First-principles data

PBEsol on HSE06 geometries predicts that Ca on Ga's site in wurtzite GaN [P63mc] (charge 0, spin 1/2, about Cs symmetry, nucleus: Ca with 4 N at 2.20 to 2.26 Å, part of the defect, 2.26 Å from the atom with the most spin) has a ⁴³Ca quadrupolar coupling constant CQ of -1.65 MHz and a spin density integrated over the atom's Voronoi cell of 0.031 electrons.